DFT results

With r2SCAN, we obtain for tetragonal Lu-Pd compound Lu5Pd4 (space group I4/mmm) a net moment of 0.00 μB/atom.